Calculated properties

Zr3Co4Ge4 (Immm), under biaxial strain of -0.8% in the (001) plane / r²SCAN / maximum distance from Ge to its first-shell neighbors 2.853 angstrom / ε_⊥ (normal to the (001) plane) 0.495 %
GeSi5 (Imm2), [010] axis strained uniaxially by -2.25% / r²SCAN / maximum distance from Ge to its first-shell neighbors 2.389 angstrom / ⟨ε_⊥⟩ 0.442 %
Ti8PbGe3 (Imm2), at 7.5 GPa / r²SCAN / maximum distance from Ge to its first-shell neighbors 2.940 angstrom / volume change -4.958 %
BaCu2GeSe4 (I222) / r²SCAN / maximum distance from Ge to its first-shell neighbors 2.380 angstrom
ordered Si0.5Ge0.25Sn0.25 (Fmm2), [001] axis strained uniaxially by +1% / r²SCAN / maximum distance from Ge to its first-shell neighbors 2.598 angstrom / ⟨ε_⊥⟩ -0.281 %
ordered LiSn0.5Ge0.5Se1.5S0.5 (Cm), under biaxial strain of +1.6% in the (100) plane / r²SCAN / maximum distance from Ge to its first-shell neighbors 2.378 angstrom / ε_⊥ (normal to the (100) plane) -1.498 %
platinum digermanide (PtGe2) (Pnnm), under biaxial strain of +1% in the (001) plane / r²SCAN / maximum distance from Ge to its first-shell neighbors 2.561 angstrom / ε_⊥ (normal to the (001) plane) -1.206 %
Ge2N2O (Cmc21), under biaxial strain of +1.6% in the (001) plane / r²SCAN / maximum distance from Ge to its first-shell neighbors 1.841 angstrom / ε_⊥ (normal to the (001) plane) -0.354 %
ordered Sr0.25Ca0.75Ge (Cm), [100] axis strained uniaxially by +2% / r²SCAN / maximum distance from Ge to its first-shell neighbors 2.607 angstrom / ⟨ε_⊥⟩ -0.437 %
Ge2Sn4SiC (Amm2), [100] axis strained uniaxially by +1.6% / r²SCAN / maximum distance from Ge to its first-shell neighbors 2.069 angstrom / ⟨ε_⊥⟩ -0.389 %
Zn4Sn3GeN8 (P1), at 15 GPa / HSE06 / maximum distance from Ge to its first-shell neighbors 1.845 angstrom / volume change -7.644 %
GeSi2 (Imma), [010] axis strained uniaxially by +0.5% / r²SCAN / maximum distance from Ge to its first-shell neighbors 2.434 angstrom / ⟨ε_⊥⟩ -0.096 %
ordered K2Si0.5Ge0.5P2 (I222), [001] axis strained uniaxially by +2% / r²SCAN / maximum distance from Ge to its first-shell neighbors 2.349 angstrom / ⟨ε_⊥⟩ -0.408 %
Ag2GeS3 (Cc), under biaxial strain of -0.5% in the (010) plane / HSE06 / maximum distance from Ge to its first-shell neighbors 2.328 angstrom / ε_⊥ (normal to the (010) plane) 0.422 %